Calculated properties

1. In6Se5S (Cm, monoclinic), atomically thin sheet, 1 layer: vdW-DF-cx average electron effective mass 0.19 m0
2. Cs4SnGeCl12 (R-3m, rhombohedral): r2SCAN meta-GGA average electron effective mass 0.69 m0
3. 2H-WSSe, atomically thin sheet, 2 layers: GLLB-SC (remark: doubtful) average electron effective mass 0.62 m0
4. Sn2SSe3 (Cm), sheet, 3 layers: r²SCAN+D3(BJ) (remark: doubtful) average electron effective mass 0.41 m0
5. SrPbLa4O8 (Amm2, orthorhombic): BLYP average electron effective mass 1.94 m0
6. ZnSiN2 (P21/c): DFT (PBE) average electron effective mass 0.32 m0
7. HfCl4 (P2/c): DFT-LDA average electron effective mass 1.65 m0
8. InAl2P2As (P3m1): DFT (PBE) average electron effective mass 0.35 m0